A surface Si atom (bonded to 3 Si, and to C of the adsorbate; 1.1 Å below the adsorbate-free surface's top heavy atom; one of 2 alike) beside reacted InMe3 (split into CH3In (on Si) and 2 × CH3 (on Si)) on bare Si(111), with adatoms and rest atoms (2×2) (coverage 0.65 per nm²) was studied in r²SCAN ΔSCF on r²SCAN+rVV10 geometries (remark: its lab check passed, but had no case like this; the real surface's full reconstruction is left out; other products may be lower), where its core-level Si 2p3/2 binding energy (from the vacuum level of the adsorbate-free surface, calibrated to one measured line) equals 104.14 eV, its core-level Si 2p3/2 binding-energy shift (relative to the substrate's own line) equals 0.06 eV, its initial-state part of the Si 2p3/2 shift (relative to the substrate's own line) equals -0.15 eV and its final-state (screening) part of the Si 2p3/2 shift (relative to the substrate's own line) equals 0.21 eV. Within PBEsol ΔSCF on r²SCAN+rVV10 geometries, a surface Si atom (bonded to 3 N, and to O of the adsorbate; 0.3 Å below the adsorbate-free surface's top heavy atom; Si-N 1.69 to 1.72 Å, Si-adsorbate O 1.74 Å) beside reacted dicobalt hexacarbonyl tert-butylacetylene (split into C12H9Co2O6 (on N and Si) and H (on N)) on pristine β-Si₃N₄(0001) (surface coverage 0.67 nm⁻²) (remark: its lab check passed, but had no case like this; the surface is metastable, as it has a lower form; other products may be lower) is found to have a core-level Si 2p3/2 binding energy (from the vacuum level of the adsorbate-free surface, calibrated to one measured line) of 107.61 eV and a core-level Si 2p3/2 binding-energy shift (relative to the substrate's own line) of 0.89 eV.